Calculations on gaseous SiMe (name: methylsilicon) with binary-encounter-Bethe (BEB) theory on G0W0 levels//ωB97X-D3(BJ) (remark: not checked against measurements) yield a total electron-impact ionization cross section at 8 eV of 0.192 Å², a total electron-impact ionization cross section at 10 eV of 0.710 Å², a total electron-impact ionization cross section at 12 eV of 1.46 Å², a total electron-impact ionization cross section at 15 eV of 2.43 Å², a total electron-impact ionization cross section at 20 eV of 4.29 Å² and a total electron-impact ionization cross section at 30 eV of 6.43 Å².
Calculations on gaseous Co(allyl)(CO) (name: (allyl)(carbonyl)cobalt) with binary-encounter-Bethe (BEB) theory on Hartree-Fock orbitals with an ωB97M-V threshold (remark: not checked against measurements; its ionization threshold is unsure) yield a total electron-impact ionization cross section at 8 eV of 0.235 Å², a total electron-impact ionization cross section at 10 eV of 0.821 Å², a total electron-impact ionization cross section at 12 eV of 1.42 Å² and a total electron-impact ionization cross section at 15 eV of 2.33 Å².
With binary-encounter-Bethe (BEB) theory on G0W0 levels//ωB97X-D3(BJ), we obtain for gaseous RhCp(C2Me2)(CO) (name: (2-butyne)(carbonyl)(cyclopentadienyl)rhodium) (remark: not checked against measurements) a total electron-impact ionization cross section at 8 eV of 0.198 Å², a total electron-impact ionization cross section at 10 eV of 1.49 Å², a total electron-impact ionization cross section at 12 eV of 3.39 Å², a total electron-impact ionization cross section at 15 eV of 6.68 Å², a total electron-impact ionization cross section at 20 eV of 13.7 Å² and a total electron-impact ionization cross section at 30 eV of 23.6 Å².
Calculations on gaseous TiCl(OEt) (name: chloro(ethoxo)titanium) with binary-encounter-Bethe (BEB) theory on G0W0 levels//ωB97X-D3(BJ) (remark: not checked against measurements) yield a total electron-impact ionization cross section at 8 eV of 0.0530 Å², a total electron-impact ionization cross section at 10 eV of 0.285 Å², a total electron-impact ionization cross section at 12 eV of 0.857 Å², a total electron-impact ionization cross section at 15 eV of 2.73 Å², a total electron-impact ionization cross section at 20 eV of 6.07 Å² and a total electron-impact ionization cross section at 30 eV of 10.7 Å².